Computed values

clean Co(0001), ordered monolayer of the thiol C4H10S (R-SH → RS* + ½ H2, R = butyl), 3.81 molecules per nm², 1 per cell by rev-vdW-DF2 → tail gauche bond count 0 per cell, mean number of adsorbate–substrate bonds 3 per molecule, average S–Co bond length (molecule–surface) 2.22 Å
clean Cu(111), ordered monolayer of the thiol C11H24OS (R-SH → RS* + ½ H2, R = 11-hydroxyundecyl), 3.64 molecules per nm², 1 per cell by rev-vdW-DF2 (remark: without the metal adatoms that real thiolates bind) → tail gauche bond count 0 per cell, mean number of adsorbate–substrate bonds 2 per molecule, average S–Cu bond length (molecule–surface) 2.28 Å
clean Ru(0001), ordered monolayer of the alcohol C8H18O (R-OH → RO* + ½ H2, R = octyl), 3.97 molecules per nm², 1 per cell by rev-vdW-DF2 → tail gauche bond count 0 per cell, mean number of adsorbate–substrate bonds 3 per molecule, average O–Ru bond length (molecule–surface) 2.18 Å
bare W(110), ordered monolayer of the sulfonic acid C4H10O3S (R-SO3H → RSO3* + ½ H2, R = butyl), 4.72 molecules per nm², 1 per cell by rev-vdW-DF2 → tail gauche bond count 0 per cell, mean number of adsorbate–substrate bonds 3 per molecule, average O–W bond length (molecule–surface) 2.24 Å
α-quartz SiO2(0001) slab with a geminal hydroxyl coverage of 9.7 OH/nm², ordered monolayer of the silanetriol C12H28O3Si (O-H* + R-Si(OH)3 → O-Si(OH)2R* + H2O, R = dodecyl), 4.87 molecules per nm², 1 per cell by rev-vdW-DF2 (remark: the silanes aren't cross-linked; includes a rearrangement of the surface) → tail gauche bond count 0 per cell, mean number of adsorbate–substrate bonds 1 per molecule, molecule–substrate bond length d(Si–O) 1.63 Å
clean Cu2O(111), ordered monolayer of the carboxylic acid C12H22O2 (R-COOH → RCOO* + H*, R = undec-10-enyl, H* on a surface anion), 4.84 molecules per nm², 3 per cell by rev-vdW-DF2 (remark: a non-stoichiometric surface may be more stable; not every molecule is bonded to the surface; protons moved, so the layer isn't quite the equation's product; includes a rearrangement of the surface) → tail gauche bond count 0 per cell, mean number of adsorbate–substrate bonds 1 per molecule, average O–Cu bond length (molecule–surface) 2.03 Å
bare (0001)-oriented α-Al2O3 substrate, ordered monolayer of the phosphonic acid C11H25O4P (R-PO(OH)2 → RPO3H* + H*, R = 11-hydroxyundecyl, H* on a surface anion), 3.41 molecules per nm², 2 per cell by rev-vdW-DF2 (remark: protons moved, so the layer isn't quite the equation's product; includes a rearrangement of the surface) → tail gauche bond count 0 per cell, mean number of adsorbate–substrate bonds 2 per molecule, average O–Al bond length (molecule–surface) 1.79 Å
bare Mo(110), ordered monolayer of the phosphonic acid C12H24F3O3P (R-PO(OH)2 → RPO3H* + ½ H2, R = 12,12,12-trifluorododecyl), 3.58 molecules per nm², 1 per cell by rev-vdW-DF2 → tail gauche bond count 0 per cell, mean number of adsorbate–substrate bonds 3 per molecule, average O–Mo bond length (molecule–surface) 2.24 Å
clean TiN(100), ordered monolayer of the thiol C10H5F17S (R-SH → RS* + ½ H2, R = 1H,1H,2H,2H-perfluorodecyl), 3.2 molecules per nm², 2 per cell by rev-vdW-DF2 → tail gauche bond count 1 per cell, mean number of adsorbate–substrate bonds 2 per molecule, average S–Ti bond length (molecule–surface) 2.62 Å
pristine (-111) facet of monoclinic-phase HfO2, ordered monolayer of the phosphonic acid C8H19O3P (R-PO(OH)2 → RPO3H* + H*, R = octyl, H* on a surface anion), 2.29 molecules per nm², 1 per cell by rev-vdW-DF2 (remark: protons moved, so the layer isn't quite the equation's product) → tail gauche bond count 0 per cell, mean number of adsorbate–substrate bonds 3 per molecule, average O–Hf bond length (molecule–surface) 2.16 Å
TiO2 (anatase, (101) surface, no adsorbates), ordered monolayer of the phosphonic acid C11H25O4P (R-PO(OH)2 → RPO3H* + H*, R = 11-hydroxyundecyl, H* on a surface anion), 2.58 molecules per nm², 1 per cell by rev-vdW-DF2 → tail gauche bond count 0 per cell, mean number of adsorbate–substrate bonds 2 per molecule, average O–Ti bond length (molecule–surface) 2.01 Å
clean Ag(111), ordered monolayer of the thiol C10H5F17S (R-SH → RS* + ½ H2, R = 1H,1H,2H,2H-perfluorodecyl), 2.78 molecules per nm², 1 per cell by rev-vdW-DF2 (remark: without the metal adatoms that real thiolates bind) → tail gauche bond count 0 per cell, mean number of adsorbate–substrate bonds 2 per molecule, average S–Ag bond length (molecule–surface) 2.52 Å
clean Rh(111), ordered monolayer of the phosphonic acid C12H27O3P (R-PO(OH)2 → RPO3H* + ½ H2, R = dodecyl), 4.6 molecules per nm², 2 per cell by rev-vdW-DF2 → tail gauche bond count 0 per cell, mean number of adsorbate–substrate bonds 2 per molecule, average O–Rh bond length (molecule–surface) 2.12 Å
bare monoclinic WO3(001), ordered monolayer of the carboxylic acid C11H5F17O2 (R-COOH → RCOO* + H*, R = 1H,1H,2H,2H-perfluorodecyl, H* on a surface anion), 1.84 molecules per nm², 1 per cell by rev-vdW-DF2 (remark: protons moved, so the layer isn't quite the equation's product) → tail gauche bond count 0 per cell, mean number of adsorbate–substrate bonds 1 per molecule, molecule–substrate bond length d(O–W) 2.23 Å
4H-SiC(0001), with one OH on each top Si atom, ordered monolayer of the aminosilane C22H49NSi (O-H* + R-SiMe2(NMe2) → O-SiMe2R* + HNMe2, R = octadecyl), 2.04 molecules per nm², 1 per cell by rev-vdW-DF2 (remark: on the hexagonally stacked one of this polytype's two terraces) → tail gauche bond count 0 per cell, mean number of adsorbate–substrate bonds 1 per molecule, molecule–substrate bond length d(Si–O) 1.68 Å
clean Au(111), ordered monolayer of the thiol C11H25NS (R-SH → RS* + ½ H2, R = 11-aminoundecyl), 4.58 molecules per nm², 1 per cell by rev-vdW-DF2 (remark: without the metal adatoms that real thiolates bind; without the herringbone reconstruction) → tail gauche bond count 0 per cell, mean number of adsorbate–substrate bonds 2 per molecule, average S–Au bond length (molecule–surface) 2.49 Å